crystal; symmetry; case; functional; remark; result
a free-standing (112) film of 10 cation layers cut from tetragonal (P42/nmc) HfO2; -; indexed on a 3.6 × 3.6 × 5.2 Å cell, bare; one-shot HSE06 on r2SCAN+rVV10 orbitals and geometries; not checked against measurements; polymorph energy of the bulk from which the slab was cut, measured from the monoclinic (P21/c) bulk 155.5 meV per cation
Si₂Cl₆ on an initially clean (110) surface of NiAl; -; molecular adsorption, coverage 1.08 nm⁻²; vdW-DF2; "the same calculation in r2SCAN+rVV10 missed its lab check; at best metastable, as a reacted form is lower in r2SCAN+rVV10"; ΔE_ads (negative means binding) -0.44 eV
methanol adsorbed on clean GaAs(110); -; molecular adsorption, coverage 0.74 nm⁻²; rev-vdW-DF2//r2SCAN+rVV10; the same calculation in r2SCAN+rVV10 missed its lab check; ΔE_ads (negative means binding) -0.85 eV
HF(ads) → F(ads) + H(ads) on Ru(0001) at 9.8 nm⁻² O precoverage; -; 1.02 nm² of surface per periodic cell; rev-vdW-DF2; -; "stretched F-H bond length in the TS geometry (bond breaking) 1.36 Å; modulus of the imaginary harmonic frequency of the transition structure on a rigid slab 955 cm-1; net Bader charge on the adsorbate in the activated complex -0.40 e; ZPE correction to Ea,fwd -0.17 eV"
TaC; Fm-3m; B trapped at a vacancy of Ta; RPBE on rescaled r2SCAN geometries; not checked against measurements; "log10 of the vacancy concentration per host atom required to trap 50% of the B at 100 °C -42.2; log10 of the vacancy concentration per host atom required to trap 50% of the B at 400 °C -23.6; log10 of the vacancy concentration per host atom required to trap 50% of the B at 800 °C -15.0"
GaN (wurtzite), La content 16.7% of cation sites; -; (0001) film, -3% biaxial strain, one Ga₄₀La₈N₄₈ SQS, single-domain; DFT (LDA); the same calculation in r2SCAN+rVV10 missed its lab check; d33,eff of a clamped film along the film normal 1.82 pm/V
anatase (TiO₂); -; F atom occupying an O lattice site paired with an Y atom occupying a Ti lattice site, charge 0, atom: O with 2 Ti at 1.91 to 1.92 Å and 1 Y at 2.23 Å, 2.2 Å from the defect; HSE06 ΔSCF on r2SCAN geometries; such values missed their lab check; ΔEB(O 1s) relative to the perfect crystal -0.30 eV
Zn_Al defect near the interface between amorphous Al₂O₃ and the amorphous InGaZn₄O₇ beneath it; -; 5.2 Å deep in the a-Al₂O₃ layer measured from interface 1, bonded to 4 O; DFT-HSE06; "one site in one model; this method missed its lab check"; a_iso (17O, atom with the most spin, q = 0) -110.1 MHz
La,Nb-codoped polar orthorhombic HfO₂ (Pca2₁) with 12.5% La and 12.5% Nb on the cation sites; -; stress-free, single Hf₂₄La₄Nb₄O₆₄ special quasirandom structure, collective polarization reversal through the nonpolar tetragonal intermediate; DFT-PBEsol; not checked against measurements; "transition-state energy for polarization switching, relative to the initial polar state 26.2 meV per formula unit; end-point energy difference of the switching path (final minus initial) at fixed dopant arrangement -8.7 meV per formula unit; ferroelectric polarization Ps along c, half of the total reversal 2P_s 50.1 μC/cm2"
amorphous InGaZnO_x (In/Ga/Zn molar ratio 2/2/1); -; "In atom (bonded to 5 O; 2.48 Å from the defect) at interstitial H (charge -1; as a hydroxyl; nearest metals Zn at 2.4 Å, Ga at 2.5 Å, In at 2.5 Å, In at 3.0 Å and Ga at 3.2 Å)"; DFT-r2SCAN; "such values missed their lab check, which had only other elements; a learned potential made the glass; it may ionize in a larger cell; metals trap two of the electrons, and in HSE06 such forms are almost never as stable as charge +1"; "¹¹⁵In nuclear quadrupole coupling constant (C_Q) -161 MHz; η (EFG) 0.78"
c-C5(ads) → CCCCC(ads) on Mo(321); -; ring-C5: a ring of bare carbon atoms; harmonic transition-state theory on RPBE//rev-vdW-DF2; -; "log10 of the forward rate coefficient in s⁻¹ at 200 °C 9.7; log10 of the forward rate coefficient in s⁻¹ at 300 °C 10.3; log10 of the forward rate coefficient in s⁻¹ at 400 °C 10.7; 300 °C reverse rate constant, log10(k/s⁻¹) -6.3"
layer of atomic O on the stepped Ir(211) surface; -; 9.6 O/nm²; r2SCAN+rVV10 on rescaled rev-vdW-DF2 geometries; the same calculation in rev-vdW-DF2 missed its lab check on pure metals; mean adsorption energy per O atom (O taken from gaseous H2O minus H2, negative if exothermic) 0.69 eV
the reaction TiCpNCl* → TiCpN* + Cl* on N/Ti-terminated TiN(100); -; -; harmonic transition-state theory on optB88-vdW//rev-vdW-DF2; the same calculation in rev-vdW-DF2 missed its lab check on barriers; "log10 of the forward rate coefficient in s⁻¹ at 200 °C 1.0; log10 of the forward rate coefficient in s⁻¹ at 300 °C 3.2; log10 of the forward rate coefficient in s⁻¹ at 400 °C 4.7; log10 of the reverse rate constant in s⁻¹ at 300 °C, per site at unit coverages 10.0"
the gas-phase dissociative ionization e⁻ + CrI3 → CrI2 + I⁺ + 2 e⁻; -; -; B2GP-PLYP-D3(BJ)//ωB97X-D3(BJ); "not checked against measurements; includes a large, rough spin-orbit shift; spin-contaminated"; thermochemical threshold Eth(0 K) 12.05 eV
an O vacancy with added H near the interface of amorphous Al2O3 on bixbyite In2O3(001); -; 0.0 Å into the bixbyite In2O3 from interface 1; DFT-r2SCAN; "one site in one model; not checked against measurements"; "H binding energy at fixed charge state q = +1 (free-atom reference, positive = bound) 3.57 eV; H binding energy relative to the gas-phase atom (positive when bound, electron chemical potential at the CBM of bixbyite In₂O₃) 3.11 eV"
hydrogenated amorphous silicon carbonitride (SiCN:H) with 21% H (modelled as Si46N32C26H28); -; reaction Si-C + NH3 → Si-NH2 + H-C of one molecule with one Si-C bond, at one 1.91 Å bond picked as typical, with the attacked Si bonded to 2 N and 2 C, and the leaving C to 4 Si at angles of 98°, 118° and 137° to the bond; r2SCAN+rVV10; "the glass is a bond-switching model; this glass's gap and easiest reactions may be those of defects"; "ZPE(pre-reaction complex) − ZPE(free molecule) − ZPE(empty glass) 0.07 eV; ZPE correction to the TS energy (relative to the gas-phase molecule and the empty glass) 0.00 eV"
the (31-42) twin boundary in WC-type WC; -; -; PBEsol + Landauer transport; the same calculation in r2SCAN missed its lab check on pure metals' clean boundaries; "specific resistance 5.81 fΩ m²; average probability of electron reflection 64.1 %; areal Landauer conductance 0.1102 ×10¹⁵ S/m²"
reaction 1/2 [NiCl2]2(g) + H2(g) → Ni(s) + 2 HCl(g); -; -; ωB97M-V with measured sublimation enthalpies; this method missed its lab check; ΔrH(298 K) -0.58 eV
surface reaction AlH(CH₃)₂I* + TaI₄* ⟶ Ta(CH₃)I₄* + AlH(CH₃)I* on the Al-terminated Al₃Ta(110) slab; -; -; RPBE//rev-vdW-DF2; "a lower path, on which other bonds change too, may exist; no saddle, as the path falls straight to the products"; Ea along the proposed path (from separately adsorbed reactants) 2.17 eV
wurtzite AlN carrying Hf on the cation sublattice at 8.33% site occupancy and C on the anion sublattice at 8.33% site occupancy; -; zero stress, single Al₄₄Hf₄C₄N₄₄ SQS, homogeneous polarization switching via the nonpolar h-BN-like phase; DFT-PBEsol; not checked against measurements; "transition-state energy for polarization switching, relative to the initial polar state 158.0 meV per formula unit; end-point energy difference of the switching path (final minus initial) at fixed dopant arrangement 18.3 meV per formula unit; ferroelectric polarization Ps along c, half of the total reversal 2P_s 122.3 μC/cm2"
4H-SiC; -; Bi atom occupying a C lattice site, Wyckoff 2b site, 4-fold coordinated by Si, mean neighbour distance 1.88 Å; r2SCAN with HSE06 band edges; this method missed its lab check; "highest stable defect charge state 2 e; lowest thermodynamically stable charge state 0.00 e"
gas-phase reaction Cu(hfac)2(py) → Cu(hfac)2 + pyridine; -; hfac: hexafluoroacetylacetonato, py: pyridine; PBE0-D3(BJ); this method missed its lab check; "BDE_298 72.0 kJ/mol; entropy change of the reaction at 298 K and 1 bar 155 J/(mol K)"
α-Si₃N₄; -; As atom occupying a Si lattice site, Wyckoff position 6c, coordinated by 4 N at an average distance of 1.74 Å; DD-RSH-CAM; "a further charge may be stable; this method missed its lab check"; "highest stable defect charge state 1 e; lowest thermodynamically stable charge state -3 e"
gas-phase dissociative electron attachment e⁻ + Ca(allyl)2 → Ca(allyl)⁻ + allyl; -; -; PBE0-D3(BJ)//ωB97X-D3(BJ); not checked against measurements; thermochemical threshold Eth(0 K) 1.67 eV